Formula, System, Theory, Remark, "Mo 3d5/2 BE (vs. E_F, one-point calibration to experiment) [eV]", Mo 3d5/2 relative binding energy (substrate line set to zero) [eV]
bare Mo(110), "surface Mo atom (bonded to 10 Mo, and to C of the adsorbate; level with the adsorbate-free surface's top heavy atom) beside intact adsorbed Mo(C6H6)2, coverage 0.89 per nm²", RPBE ΔSCF on r²SCAN+rVV10 geometries, "its lab check passed, but had no case like this; partly dissociated, with a bond stretched by over 18%; at best metastable, as a reacted form is lower", 227.75, -0.15